Calculated properties

crystal	symmetry	system	method	remark	result
ZnSn3O4	I4mm, tetragonal	atomically thin sheet, 2-layer	PBE+D3(BJ)	-	hole effective mass (harmonic mean over directions) 1.200 m₀
Tl3AlGa2Se5Te	Cm, monoclinic	-	r2SCAN+D3(BJ)	-	hole effective mass (harmonic mean over directions) 0.199 m₀; Tl3Ga3Se5Te–Tl3Al3Se5Te mixing energy (Cm endmembers as reference) -3.482 meV/atom
skippenite (Bi2Se2Te)	R-3m, rhombohedral	atomically thin sheet, 3-layer	r2SCAN+rVV10	-	hole effective mass (harmonic mean over directions) 0.297 m₀
Ge2SSe	Pmc2_1, orthorhombic	atomically thin sheet, 4-layer	rVV10	-	hole effective mass (harmonic mean over directions) 0.587 m₀
Ga2TeS	R3m, rhombohedral	atomically thin sheet, 2-layer	SCAN	-	hole effective mass (harmonic mean over directions) 0.185 m₀
ScInO3	R32, rhombohedral	-	DFT-PBEsol	doubtful	hole effective mass (harmonic mean over directions) 1.404 m₀
AlInPSb	Cm	-	DFT-PBEsol	-	hole effective mass (harmonic mean over directions) 0.112 m₀
Sr2TiHfO6	I4/m, tetragonal	-	DFT-PBEsol	doubtful	hole effective mass (harmonic mean over directions) 2.015 m₀
Na2LiAgCl4	R-3m	-	DFT-PBE	doubtful	hole effective mass (harmonic mean over directions) 2.489 m₀
Ge2SnSiO8	P1, triclinic	-	LAK	doubtful	hole effective mass (harmonic mean over directions) 6.668 m₀
Ga3Al2AsSb4	Imm2	-	DFT-PBE	-	hole effective mass (harmonic mean over directions) 0.078 m₀
Ta2AsPO10	C2, monoclinic	-	DFT-PBE	doubtful	hole effective mass (harmonic mean over directions) 3.972 m₀
CsRbLi4I6	C2/m	-	DFT (r2SCAN)	-	hole effective mass (harmonic mean over directions) 0.791 m₀
SnGeSi2O8	C2, monoclinic	-	DFT-PBEsol	-	hole effective mass (harmonic mean over directions) 3.402 m₀; GeSiO4–SnSiO4 mixing energy (C2221 endmembers as reference) 0.717 meV/atom
HfGeSi2O8	C222, orthorhombic	-	DFT (r2SCAN)	doubtful	hole effective mass (harmonic mean over directions) 2.745 m₀
NaGaSiGeO6	C2	-	DFT-PBEsol	doubtful	hole effective mass (harmonic mean over directions) 3.422 m₀
HfSSe	P3m1, trigonal	-	DFT (r2SCAN)	-	hole effective mass (harmonic mean over directions) 0.317 m₀
Pb2SnSeTe2	Imm2, orthorhombic	-	DFT-PBE	doubtful: the gap is so narrow that the bands may be inverted	hole effective mass (harmonic mean over directions) 0.089 m₀
Sn2SiGeO8	Immm	-	DFT (r2SCAN)	-	hole effective mass (harmonic mean over directions) 1.373 m₀; max. Γ phonon freq. (computed cell) 834.8 1/cm; SnGeO4–SnSiO4 mixing energy (Cmmm endmembers as reference) 3.325 meV/atom
BiSbSe2Te	R3m	-	r2SCAN+rVV10	-	hole effective mass (harmonic mean over directions) 0.300 m₀
In2SeS	Pmn2_1, orthorhombic	-	DFT-PBEsol	-	hole effective mass (harmonic mean over directions) 0.597 m₀
Mo2S3Se	P2_1/m, monoclinic	atomically thin sheet, 1L nanosheet	optB88-vdW	-	hole effective mass (harmonic mean over directions) 2.894 m₀
CrMoO6	Pm, monoclinic	-	PBE+U	doubtful	hole effective mass (harmonic mean over directions) 2.226 m₀
CuAg3I4	P-43m, cubic	-	DFT (r2SCAN)	-	hole effective mass (harmonic mean over directions) 0.492 m₀